Computed values

Calculations on the transition state of the gas-phase ligand exchange Pt(CH3)3Cp + SiH3N(CH3)2 → Pt(N(CH3)2)(CH3)2Cp + SiH3CH3 (singlet PES) with ωB97X-D3(BJ) yield a Pt-C distance (breaking bond) of 2.31 Å, a MBO(Pt–C) for the breaking bond of 0.36, a Si-N distance (breaking bond) of 1.95 Å, a MBO(Si–N) for the breaking bond of 0.62, an incipient Pt–N bond distance of 2.12 Å and a BO_Mayer(Pt–N) of the forming bond of 0.39.
With PBEsol on HSE06 geometries, we obtain for Cd on In's site in bixbyite In2O3 (Ia-3) (charge +1, spin 1, on the In site with 6 O at a mean 2.19 Å, about C2 symmetry, nucleus: Cd with 6 O at 2.15 to 2.36 Å, part of the defect, 2.34 Å from the atom with the most spin) (remark: a lower, rearranged state exists) a net spin within the atom's Voronoi cell of 0.111 electrons.
Calculations on an ordered monolayer of the alkene C20H40 (Si-H* + R-CH=CH2 → Si-CH2CH2R*, R = octadecyl) on Si(110) with every atop Si site capped by one H atom (3.19 molecules/nm², 2 per cell) with rev-vdW-DF2 (remark: not checked against measurements) yield a SAM formation energy per molecule vs the unfunctionalized surface and gas-phase precursor (negative if exothermic) of -2.84 eV and a monolayer formation energy per unit area from the uncoated surface and the gas (negative if favourable) of -9.0 eV/nm².
Calculations on a loss peak (mostly the Si-O stretch of O bonded to Hf and Si) in the infrared difference spectrum (after less before, reacting groups only, field normal to the surface, 20 cm-1 line width) of the step Hf-O-H* + Hf(NMe2)4 → Hf-O-Hf(NMe2)3* + HNMe2 (earlier: HfCl4 binds at O-H and loses Cl as HCl, then H2O replaces the grafted group's Cl with OH, releasing HCl (three times)) on hydroxylated (101) face of α-cristobalite SiO2 with 4.9 OH nm⁻² present as single silanols (1.6 nm² supercell) with r2SCAN+rVV10 (remark: such values missed their lab check in r2SCAN+rVV10; the product may have lower forms) yield a ν̃_harm of 1055 cm⁻¹.
Calculations on an O atom (neighbours Ga at 1.82 Å (which has 4 O), Zn at 1.97 Å (4 O), In at 2.12 Å (5 O); 4.28 Å from the defect) at an O vacancy holding one H (charge 0; as H on metal; the missing O was bonded to 1 In, 2 Ga and 1 Zn; nearest metals Ga at 1.8 Å, Zn at 2.1 Å, In at 2.3 Å, Ga at 2.4 Å and In at 3.3 Å) in am-InGaZnO4 with LAK on r2SCAN geometries (remark: not checked against measurements; a learned potential made the glass; it may ionize in a larger cell; this form is never the stable one in HSE06) yield an oxygen-17 isotropic hyperfine coupling (HFC) of -58.9 MHz, a smallest-magnitude principal value of the ¹⁷O hyperfine tensor of -49.6 MHz, a principal ¹⁷O hyperfine coupling constant of intermediate magnitude of -50.0 MHz and a ¹⁷O HFC tensor principal value of greatest magnitude of -77.1 MHz.
Calculations on Al(CH3)3/Ru(10-15) with 1.8 acac nm⁻² preadsorbed (1.69 nm² cell, acac: acetylacetonate) with RPBE//rev-vdW-DF2 (remark: the same calculation in rev-vdW-DF2 missed its lab check on clean surfaces) yield an E_ads (negative if bound) of -1.16 eV.
Calculations on the V_Si–O complex in NiSi (nickel monosilicide) (#62) with r2SCAN+rVV10 on rescaled r2SCAN geometries (remark: not checked against measurements) yield a log10 of the vacancy concentration per host atom required to trap 50% of the O at 100 °C of -15.7, a log10 of the vacancy concentration per host atom required to trap 50% of the O at 400 °C of -8.8 and a log10 of the vacancy concentration per host atom required to trap 50% of the O at 800 °C of -5.5.
Calculations on Au_Zr in zircon (ZrSiO4) with HSE06 hybrid DFT (remark: a charge may not be stable; the carriers may be the host's own) yield a highest stable defect charge state of 3 e.
With r2SCAN meta-GGA, we obtain for an O atom (bonded to 3 In; 3.50 Å from the defect) at an O vacancy with one H 4.4 Å away (charge -1; as H on metal; the missing O was bonded to 2 In and 2 Zn; the metals nearest to the vacant site are In at 1.8 Å, In at 2.0 Å, Zn at 2.2 Å, Zn at 3.2 Å and In at 3.5 Å) in amorphous In-Zn oxide (In:Zn = 2:1) (remark: such values missed their lab check; a learned potential made the glass; the structure isn't a minimum in HSE06; it may ionize in a larger cell; metals trap two of the electrons, and in HSE06 such forms are almost never as stable as charge +1) a C_Q(¹⁷O) of 4.92 MHz and an asymmetry parameter of the nuclear quadrupole interaction of 0.21.
With r2SCAN+rVV10//rev-vdW-DF2, we obtain for the reaction CHN(CH)CHCHN* → CHN(C)CHCHN* + H* on Co/Si-terminated CoSi2(110) (remark: not checked against measurements; the surface itself rearranges) a ΔEr (each adsorbed species calculated separately) of 0.05 eV.
With binary-encounter-Bethe (BEB) theory on G0W0 levels//ωB97X-D3(BJ), we obtain for gaseous InH(NH2) (name: amidohydridoindium) (remark: not checked against measurements) an electron energy E_max at peak ionization cross section of 72 eV.
With RPBE//r2SCAN+rVV10, we obtain for the etch step (*Ge)GeBr3 + HF(g) + H2O(g) → *GeH + GeBr3F(g) + H2O(g) (HF breaking the last Ge-Ge back bond, with H2O as the proton's relay) on Ge(111), with one H on each top Ge atom (1.25 nm² cell) (remark: not checked against measurements) a ΔE_ads of the co-adsorbed reactant pair (negative if favorable) of -0.27 eV, an E(separated products) − E(separated reactants) of -0.09 eV, an energy of reaction from infinitely separated reactants to surface-bound products prior to desorption of 0.15 eV and a desorption energy E_des of both gas-phase products of -0.24 eV.